{"formula": "amorphous InGaZnO4 with 6.9 OH groups/nm²", "case": "surface Zn atom (bonded to 4 O; 2.6 Å below the adsorbate-free surface's top heavy atom) beside the adsorbed product of the step O-H* + O-Mg(C5H5)* → (O)2Mg* + CpH (earlier: MgCp2 binds at O-H and loses Cp as CpH), at a coverage of 0.86/nm²", "xc": "r2SCAN ΔSCF on r2SCAN+rVV10 geometries", "remark": "its lab check passed, but had no case like this; one small patch, and a learned potential made the glass; the surface is metastable, as it has a lower form; the product may have lower forms", "zinc 2p3/2 core-electron binding energy shift (ΔCEBE) from the same level in the substrate [eV]": 0.51, "initial-state contribution to the Zn 2p3/2 core-level shift relative to the substrate peak [eV]": 0.29, "final-state (screening) contribution to the Zn 2p3/2 binding energy shift from the substrate line [eV]": 0.22}
{"formula": "bare wurtzite ZnO(10-10) surface", "case": "surface Zn atom (bonded to 3 O, and to N of the adsorbate; 0.1 Å above the adsorbate-free surface's top heavy atom; one of 2 alike) beside the adsorbed product of the step Hf(NEtMe)4 → Hf(NEtMe)3* + NEtMe*, at a coverage of 0.75/nm²", "xc": "r2SCAN ΔSCF on r2SCAN+rVV10 geometries", "remark": "its lab check passed, but had no case like this; the product may have lower forms", "zinc 2p3/2 core-electron binding energy shift (ΔCEBE) from the same level in the substrate [eV]": -0.05, "initial-state contribution to the Zn 2p3/2 core-level shift relative to the substrate peak [eV]": 0.00, "final-state (screening) contribution to the Zn 2p3/2 binding energy shift from the substrate line [eV]": -0.05}